Computed values

When TiSnO4 (Pnc2) is calculated with r²SCAN, the formation energy is -2.61 eV per atom.

When Cr5Ag7O12 (C2) is calculated with PBE+U, the formation energy is -1.23 eV per atom.

We ran PBE+D4 on wurtzite HgSe (remark: doubtful: it includes the strain energy of another functional's geometry) and found that its formation energy is -0.14 eV per atom. When HgSe (F-43m) is measured, the formation enthalpy is -10.35 kcal/mol (298 K).

We ran revTPSS on Pb4SnSeTe4 (R3m) and found that its formation energy is -0.41 eV per atom.

We ran r²SCAN on TaNbO5 (Pmn2_1) (remark: doubtful: it includes the strain energy of another functional's geometry) and found that its formation energy is -2.99 eV per atom.

When Nb2Mo2Ge3Si5 (Amm2) is calculated with AM05, the formation energy is -0.49 eV per atom.

We ran PET-MAD-S 1.6 (machine-learned potential) on Li2Bi2Se3S (Imm2) and found that its formation energy is -0.81 eV per atom.

When Al3GaO6 (R-3) (ordered R-3 structure with 29% unlike-atom pairs) is calculated with GGA-PBEsol, the formation energy is -2.85 eV per atom.

When 6H-SiC (P6_3mc) (initialized in the P63mc phase) is calculated with revPBE, the formation energy is -0.23 eV per atom. In experiments on SiC (P63mc), the formation enthalpy is -65.2 kJ/mol, or -0.338 eV/atom (6H, 298 K).

When Fe2SeTe (C222) is calculated with GGA-PBEsol, the formation energy is 0.15 eV per atom.

We ran r²SCAN on Ru3CoAl6 (P3m1) (remark: doubtful: it includes the strain energy of another functional's geometry) and found that its formation energy is -0.46 eV per atom.

We ran PET-MAD-S 1.6+D3(BJ) (machine-learned potential) on InSbSTe2 (R3m) and found that its formation energy is -0.36 eV per atom.

We ran GGA-PBE on Cr4CAsP (P-62m) and found that its formation energy is -0.20 eV per atom.

When Cs2CdHgCl6 (Fm-3m) is calculated with WC, the formation energy is -1.38 eV per atom.

We ran r²SCAN on ScAlN2 (P3m1) and found that its formation energy is -1.66 eV per atom.

When AgNa3O2 (R-3m) is calculated with GGA-PBEsol, the formation energy is -0.87 eV per atom.

We ran r²SCAN on TiMoCN (R3m) and found that its formation energy is -0.88 eV per atom.

We ran MACE-MPA-0 (machine-learned potential) on Zn3Al2Ge3N8 (Pm) and found that its formation energy is -0.29 eV per atom.

When cubic SrF2 (Fm-3m) is calculated with SevenNet-l3i5 (machine-learned potential), the formation energy is -3.99 eV per atom. As measured, it has a formation enthalpy of -289 kcal/mol (298 K).

When CoNiAl2 (Imm2) is calculated with MS2 (remark: doubtful: it includes the strain energy of another functional's geometry), the formation energy is -0.66 eV per atom.

When Ta2W3VC6 (Cm) is calculated with PET-OMat-S (machine-learned potential), the formation energy is -0.21 eV per atom.

When CuMnV2S7 (C2) is calculated with vdW-DF-C09 (remark: doubtful: it includes the strain energy of another functional's geometry), the formation energy is -0.63 eV per atom.

When SnSiGe2 (R3m) is calculated with GGA-PBE, the formation energy is 0.09 eV per atom.

When TaWNb (P3m1) is calculated with GGA-PBE, the formation energy is 0.31 eV per atom.